crystal  symmetry  method  conduction-band effective mass [m0]
CsLiSeO₄  F4̄3m  MN15-L  0.94
BaInSb  P3m1  HSE06  0.30
SnBiF₅  C2/c  PBEsol+D3(BJ)  0.51
ordered Mg₀.₂₅Cd₀.₂₅Zn₀.₅O  Pmm2  OFR2  0.17